## bare NiSi (010) substrate (Pnma axes, b < a, c), surface Ni atom (bonded to 4 Si, and to Si of the adsorbate; level with the adsorbate-free surface's top heavy atom) beside reacted Si2Cl6 (split into Cl4Si2 (on Ni and Si) and 2 × Cl (on Si)), coverage 0.89 per nm²
PBEsol ΔSCF on r2SCAN+rVV10 geometries results
remark: its lab check passed, but had no case like this; the thin slab distorts; the surface is metastable, as it has a lower form; other products may be lower
Ni 2p3/2 BE shift from the substrate signal: -0.04 eV